Q: What does PBE+D3(BJ) give for the (11-20) surface of rhombohedral AlBAs2 in R3m (film 9.3 angstroms in thickness) (remark: doubtful: it includes the strain energy of another functional's geometry)?
A: The surface energy per unit area is 0.82 J/m².

Task: estimate the RPBE result for the (001) surface of SrZrO3 in Pnma (11.7 Å film) (remark: doubtful: it includes the strain energy of another functional's geometry).
Answer: surface energy per unit area 0.97 J/m²

Q: What does DFT-PBEsol give for the (100) surface of tetragonal WP (tungsten phosphide) in I41md (film 4.8 angstroms in thickness)?
A: The surface energy per unit area is 2.63 J/m².

Task: estimate the MACE-MPA-0 (machine-learned potential) result for the (110) surface of L10 MnGa (film 5.7 angstroms in thickness).
Answer: surface energy per unit area 1.28 J/m²

Task: estimate the DFT-PBEsol result for the (001) surface of tetragonal cesium superoxide (film 10.7 angstroms in thickness).
Answer: surface energy per unit area 0.12 J/m²

Q: What does DFT-PBE give for the (010) surface of orthorhombic Al2GaAs3 in Imm2 (film 12.2 angstroms in thickness)?
A: The surface energy per unit area is 0.73 J/m².

Q: What does DFT-PBEsol give for the (100) surface of Rh2CoNi2Al5 in C2/m (5.9 Å film)?
A: The surface energy per unit area is 2.05 J/m².

Q: What does PET-MAD-S 1.6 (machine-learned potential) give for the (11-20) surface of hcp rhenium in P63/mmc (film 6.9 angstroms in thickness)?
A: The surface energy per unit area is 3.63 J/m².

Task: estimate the DFT (LDA) result for the (0001) surface of ilmenite-type zinc metastannate in R-3 (film 9.5 angstroms in thickness) (remark: doubtful: it includes the strain energy of another functional's geometry).
Answer: surface energy per unit area 0.52 J/m²

Q: What does DFT (LDA) give for the (001) surface of B20 manganese monosilicide (film 4.4 angstroms in thickness)?
A: The surface energy per unit area is 2.74 J/m².

Task: estimate the DFT (r2SCAN) result for the (010) surface of orthorhombic BaZnF4 (barium zinc fluoride) in Cmc21 (film 21.8 angstroms in thickness).
Answer: surface energy per unit area 0.35 J/m²

Task: estimate the PET-OMAD-S (machine-learned potential) result for the (110) surface of monoclinic In3Sn2 in C2/m (film 4.6 angstroms in thickness).
Answer: surface energy per unit area 0.46 J/m²

Task: estimate the SevenNet-0 (machine-learned potential) result for the (001) surface of huebnerite manganese tungstate (film 5.0 angstroms in thickness).
Answer: surface energy per unit area 0.73 J/m²

Q: What does DFT-PBE give for the (100) surface of NiCuAl in Imm2 (5.5 Å film)?
A: The surface energy per unit area is 1.79 J/m².

Q: What does MACE-MPA-0 (machine-learned potential) give for the (001) surface of tetragonal LaNbO4 (lanthanum niobate) in I41/a (film 8.6 angstroms in thickness)?
A: The surface energy per unit area is 0.69 J/m².

Q: What does DFT-PBEsol give for the (100) surface of orthorhombic CuBiS2 in Pnma (film 12.3 angstroms in thickness)?
A: The surface energy per unit area is 0.42 J/m².

Task: estimate the PET-MAD-S 1.6 (machine-learned potential) result for the (110) surface of tetragonal magnesium fluoride (film 16.4 angstroms in thickness).
Answer: surface energy per unit area 0.78 J/m²

Task: estimate the DFT-PBEsol result for the (110) surface of rock-salt titanium nitride in Fm-3m (film 9.0 angstroms in thickness) (remark: doubtful: it includes the strain energy of another functional's geometry).
Answer: surface energy per unit area 2.90 J/m²

Task: estimate the PW91 result for the (111) surface of cubic Au3Li in Pm-3m (film 11.5 angstroms in thickness) (remark: doubtful: it includes the strain energy of another functional's geometry).
Answer: surface energy per unit area 0.65 J/m²

Task: estimate the DFT-PBE result for the (11-20) surface of trigonal TiSiC2 in P3m1 (film 8.1 angstroms in thickness) (remark: doubtful: it includes the strain energy of another functional's geometry).
Answer: surface energy per unit area 1.87 J/m²

Task: estimate the rigid-ion Morse (force field) result for the (100) surface of orthorhombic calcium titanate in Pnma (film 10.9 angstroms in thickness).
Answer: surface energy per unit area 1.69 J/m²

Q: What does MACE-MPA-0 (machine-learned potential) give for the (11-20) surface of AlB2-type lutetium diboride (film 9.6 angstroms in thickness)?
A: The surface energy per unit area is 2.53 J/m².

Task: estimate the DFT-PBEsol result for the (010) surface of ScAlN2 in Pna21 (10.3 Å film).
Answer: surface energy per unit area 1.86 J/m²

Q: What does DFT (LDA) give for the (001) surface of rock-salt SrS in Fm-3m (17.7 Å film)?
A: The surface energy per unit area is 0.51 J/m².

Q: What does PW91 give for the (10-10) surface of wurtzite InSb in P63mc (15.9 Å film) (remark: doubtful: it includes the strain energy of another functional's geometry)?
A: The surface energy per unit area is 0.35 J/m².

Task: estimate the DFT-PBE result for the (100) surface of monoclinic InCu3O2 in P2 (film 9.1 angstroms in thickness).
Answer: surface energy per unit area 0.40 J/m²

Task: estimate the DFT-PBE result for the (001) surface of rock-salt scandium antimonide (film 17.6 angstroms in thickness).
Answer: surface energy per unit area 0.53 J/m²

Task: estimate the rigid-ion Morse (force field) result for the (0001) surface of ilmenite-type MgGeO3 in R-3 (18.6 Å film).
Answer: surface energy per unit area 1.22 J/m²

Q: What does SevenNet-0 (machine-learned potential) give for the (110) surface of B2 cobalt aluminide (film 12.1 angstroms in thickness)?
A: The surface energy per unit area is 1.99 J/m².

Task: estimate the DFT-PBEsol result for the (11-20) surface of PbCdTe2 in R-3m (6.7 Å film).
Answer: surface energy per unit area 0.44 J/m²

Q: What does SevenNet-0 (machine-learned potential) give for the (001) surface of scheelite-type AgO4I (film 11.7 angstroms in thickness)?
A: The surface energy per unit area is 0.09 J/m².

Task: estimate the DFT-PBE result for the (100) surface of tetragonal SrCu2Ge2 in I4/mmm (film 4.2 angstroms in thickness) (remark: doubtful: it includes the strain energy of another functional's geometry).
Answer: surface energy per unit area 0.88 J/m²